Simulation summary

- neutral S atom interacting with a neutral Ti atom in vacuum, for the lowest-energy unrestricted determinant found: scalar-relativistic MP2 (remark: unlike r2SCAN's) net number of unpaired spins (1.6 Å apart) 0.00, net number of unpaired spins (1.8 Å apart) 0.00
- neutral P atom interacting with a neutral Y atom in vacuum, for the lowest-energy unrestricted determinant found: scalar-relativistic LDA (remark: unlike r2SCAN's) net number of unpaired spins (1.3 Å apart) 0.00, net number of unpaired spins (1.4 Å apart) 0.00